Calculated properties

- Mn3Co (Immm), (011) surface plane, outermost layer half a layer of Mn, subsurface Mn and Co: DFT-r2SCAN sphere-integrated magnetic moment of the topmost manganese atoms 3.99 μB, sphere-integrated magnetic moment of the topmost cobalt atoms 1.69 μB